Computed values

formula & symmetry & theory & result \\
\hline
Ru2PtCuAl4 & C222 & MACE-MPA-0 (machine-learned potential) & shear modulus (Hill average) 65.93 GPa; Young's modulus (Hill average) 174.9 GPa; Poisson's ratio (Hill average) 0.326; longitudinal speed of sound in a polycrystal 5.508 km/s; transverse speed of sound in a polycrystal 2.797 km/s; elastic Debye temperature 387.2 K \\
MgMo2Rh3 & P4/mmm & SevenNet-l3i5 (machine-learned potential) & shear modulus (Hill average) 64.40 GPa; Young's modulus (Hill average) 171.3 GPa; elastic constant C11 264.5 GPa; elastic constant C12 94.81 GPa; elastic constant C13 140.6 GPa; elastic constant C33 234.1 GPa \\
magnesium yttrium zinc germanide MgYZnGe₂ & P3m1, #156 & MACE-MPA-0 (machine-learned potential) & shear modulus (Hill average) 35.43 GPa; Young's modulus (Hill average) 90.62 GPa; elastic constant C11 117.1 GPa; elastic constant C12 41.01 GPa; elastic constant C13 42.93 GPa; elastic constant C33 127.6 GPa \\
copper scandium aluminum oxide Cu₃Sc₂AlO₆ & C2/m, #12 & GGA-PBEsol & shear modulus (Hill average) 54.93 GPa; Young's modulus (Hill average) 147.6 GPa; highest zone-centre vibration of the computed cell 711.5 cm⁻¹; energy of mixing from CuAlO2 and CuScO2 in the R-3m structure 28.38 meV/atom; Poisson's ratio (Hill average) 0.343; longitudinal speed of sound in a polycrystal 6.943 km/s \\
ordered SnPtS₁.₅Se₂.₅ & Pm, #6 & rVV10 & shear modulus (Hill average) 21.25 GPa; Young's modulus (Hill average) 53.75 GPa; Poisson's ratio (Hill average) 0.265; hole mass (harmonic mean over directions) 0.371 m_e \\
Br₂Cu₂HgI₂ & P1, #1 & PET-OMat-S (machine-learned potential) & shear modulus (Hill average) 7.73 GPa; Young's modulus (Hill average) 20.01 GPa; Poisson's ratio (Hill average) 0.295; longitudinal speed of sound in a polycrystal 2.201 km/s; transverse speed of sound in a polycrystal 1.186 km/s; elastic Debye temperature 124.1 K \\
NbIr₃ intermetallic & R3̄m, #166 & PET-OMAD-S (machine-learned potential) & shear modulus (Hill average) 191.2 GPa; Young's modulus (Hill average) 474.4 GPa; elastic constant C11 493.6 GPa; elastic constant C12 209.5 GPa; elastic constant C44 233.4 GPa; highest zone-centre vibration of the computed cell 217.3 cm⁻¹ \\
ReAlSn & I4mm & PET-OMat-S (machine-learned potential) & shear modulus (Hill average) 107.2 GPa; Young's modulus (Hill average) 261.1 GPa; elastic constant C11 267.9 GPa; elastic constant C12 100.2 GPa; elastic constant C13 99.00 GPa; elastic constant C33 256.2 GPa \\
GeHfO₄ & Pmmm, #47 & GGA-PBEsol & shear modulus (Hill average) 106.2 GPa; Young's modulus (Hill average) 274.4 GPa; Poisson's ratio (Hill average) 0.291; longitudinal speed of sound in a polycrystal 6.760 km/s; transverse speed of sound in a polycrystal 3.668 km/s \\
manganese ruthenium rhodium germanide MnRuRhGe & F4̄3m, #216 & MACE-MPA-0 (machine-learned potential) & shear modulus (Hill average) 85.74 GPa; Young's modulus (Hill average) 229.2 GPa; elastic constant C11 310.2 GPa; elastic constant C12 195.1 GPa; elastic constant C44 112.0 GPa; Poisson's ratio (Hill average) 0.336 \\
Au₄BiCd₂Sb₂Sn₃ & I4̄2m, #121 & MACE-MPA-0 (machine-learned potential) & shear modulus (Hill average) 11.20 GPa; Young's modulus (Hill average) 31.69 GPa; elastic constant C11 86.36 GPa; elastic constant C12 50.69 GPa; elastic constant C13 50.38 GPa; elastic constant C33 84.23 GPa \\
yttrium scandium aluminum nitride YScAl₂N₄ & R3m, #160 & SevenNet-0 (machine-learned potential) & shear modulus (Hill average) 59.64 GPa; Young's modulus (Hill average) 164.9 GPa; elastic constant C11 323.6 GPa; elastic constant C12 203.2 GPa; elastic constant C13 149.5 GPa; elastic constant C33 469.1 GPa \\
niobium gold zinc carbide Nb₄AuZnC₂ & P6̄m2, #187 & PET-MAD-S 1.6 (machine-learned potential) & shear modulus (Hill average) 66.29 GPa; Young's modulus (Hill average) 175.7 GPa; elastic constant C11 254.9 GPa; elastic constant C12 102.4 GPa; elastic constant C13 142.1 GPa; elastic constant C33 227.3 GPa \\
BaY2O3 & C2/m & SevenNet-0 (machine-learned potential) & shear modulus (Hill average) 34.55 GPa; Young's modulus (Hill average) 92.17 GPa; highest zone-centre vibration of the computed cell 308.6 cm⁻¹; Poisson's ratio (Hill average) 0.334; longitudinal speed of sound in a polycrystal 4.777 km/s; transverse speed of sound in a polycrystal 2.385 km/s \\
zinc molybdenum nitride ZnMoN₂ & P6₃/mmc, #194 & AM05 & shear modulus (Hill average) 115.6 GPa; Young's modulus (Hill average) 304.4 GPa; elastic constant C11 533.7 GPa; elastic constant C12 201.8 GPa; elastic constant C13 138.2 GPa \\
ordered Cd₀.₈Zn₀.₂S & I4̄m2, #119 & Stillinger-Weber (force field) & shear modulus (Hill average) 37.13 GPa; Young's modulus (Hill average) 93.71 GPa; elastic constant C11 126.3 GPa; elastic constant C12 30.84 GPa; elastic constant C13 42.65 GPa; elastic constant C33 106.3 GPa \\